First-principles data

| crystal | symmetry | case | functional | result |
|---|---|---|---|---|
| CaGeTe2 | #6 | Ge-site Ga, substitution level 1/8 | r2SCAN | a-axis length 4.530 angstrom; cell length b 4.327 angstrom; unit-cell edge length c 6.366 angstrom; mean distance between the dopant and its 3 nearest neighbours 2.845 angstrom; relative variation of the volume per atom -0.243 % |
| TiWCo4 intermetallic | #187 | Ti-site vanadium, substitution level 1/6 | r2SCAN | a-axis length 4.717 angstrom; unit-cell edge length c 7.657 angstrom; mean distance between the dopant and its 16 nearest neighbours 2.780 angstrom; relative variation of the volume per atom -0.409 % |
| rock-salt hafnium(IV) carbide | - | Hf-site Li, substitution level 1/16 | r2SCAN | a-axis length 4.638 angstrom; mean distance between the dopant and its 6 nearest neighbours 2.397 angstrom; relative variation of the volume per atom -0.193 % |
| GeN8Si3Sn2 | #160 | Sn-site Sb (4-fold site), substitution level 1/4 | r2SCAN | a-axis length 5.788 angstrom; unit-cell edge length c 14.83 angstrom; mean distance between the dopant and its 4 nearest neighbours 2.056 angstrom; relative variation of the volume per atom 1.151 % |